Within HSEsol, AgAl8Au6CuLa4 (space group I-42m) (remark: doubtful: it includes the strain energy of another functional's geometry) is found to have a La2Au3AgAl4–La2Au3CuAl4 mixing energy (P-4m2 endmembers as reference) of -2.892 meV atom⁻¹.